DFT results

formula	symmetry	method	remark	bulk elastic modulus [GPa]
Zr2RuIn	P4/mmm	PET-OMat-S (machine-learned potential)	-	107
Ga4NP2Sb	P3m1	MACE-MPA-0 (machine-learned potential)	-	60
Al2In3Zr3	P-62m	SevenNet-l3i5 (machine-learned potential)	doubtful: it relaxed to a cell whose proportions differ from the given one's by over 8%	90
A15 Mo3Ge	-	r2SCAN	-	253
Zr2CN4	P-3m1	PET-MAD-S 1.6 (machine-learned potential)	-	171
Zn2CdMgS4	P3m1	PBEsol	-	67
SnGaSb	P-3m1	HSE06	-	47
Cs3KAuCl3	P4/mmm	LDA	-	18
Bi12SnO20	I23	HISS	-	63
Al3Ru2Ta	P4mm	MACE-MPA-0 (machine-learned potential)	-	192
CuPt2Ta	Pmmm	PET-OMat-S (machine-learned potential)	-	230
LiCu2BiS4	I-42m	PBEsol	-	55